First-principles data

Crystal, Space group, Theory, Result
RbTl2CeI8, P-1, r2SCAN+rVV10, on-site magnetic moment m_Ce 0.39 Bohr magnetons
Br6 K1 Np1 Sn1, P3̄1c, r2SCAN+rVV10 shifted to the HSE06 gap, n_o(589 nm) 1.89; refractive index n_c at 589 nm 1.86
Al1 Au1 S2, C2/c, r2SCAN, calculated E_gap 1.12 eV
Gd4Si2O7Se3, I41/amd, r2SCAN, electron effective mass m_n* (density of states) 14 m0; effective DOS N_c (T = 300 K) 1.3e+21 per cm³; energy offset of the next same-spin conduction band 0.00 eV; energy distance to the bottom of the conduction band of opposite spin 0.30 eV; m_h* 1.0 m0; m_h* (DOS) 0.62 m0